Calculated properties

MgTi4N5 in I4/m, spin-orbit: if heavy / r²SCAN with the coupling to phonons / Sommerfeld coefficient γ (r2SCAN, SOC-corrected where applicable) 8.81 mJ/(mol K²)
CaC7 in Cmmm, spin-orbit: if heavy / r²SCAN with the coupling to phonons / Sommerfeld coefficient γ (r2SCAN, SOC-corrected where applicable) 8.33 mJ/(mol K²)